Calculated properties

According to r²SCAN, SnAgY3Se7 (space group P6_3) has a volume of 25 Å³/atom. According to r²SCAN, Au6CuBa2Si (space group R-3m) has a nearest neighbours (Au–Si) of 2.45 Å, a nearest neighbours (Cu–Au) of 2.55 Å and a nearest neighbours (Ba–Au) of 3.52 Å. According to r²SCAN + spin-orbit coupling, ZrBaNaF7 (space group Pnma) has a valence spin splitting of 0.00 meV, a valence spin splitting coefficient α of 0.00 eV Å, a conduction spin splitting of 0.00 meV and a conduction spin splitting coefficient α of 0.00 eV Å. According to r²SCAN, NaMo3S3 (space group P63/m) has a mean Bader basin volume (Na) of 10.4 Å³, a mean Bader basin volume (Mo) of 14.1 Å³ and a mean Bader basin volume (S) of 27.9 Å³.